First-principles data

Crystal & Case & Functional & Remark & Free surface segregation energy, bulk CoSi2 substitutional site → CoSi2 fracture surface (negative when surface-bound) [eV] \\
\hline
Ag substituting for Co at the coincidence interface of Si-terminated CoSi2(111) with Ta-terminated WC-type TaN(0001) & one solute atom per 0.86 nm², matched at 7:12 surface cells, rotated by 10.9°, TaN strained by -2.2% and -2.2% & r2SCAN meta-GGA & not checked against measurements; an idealized interface, with no sites tried inside the TaN; the conductor would break within itself first & -1.49 \\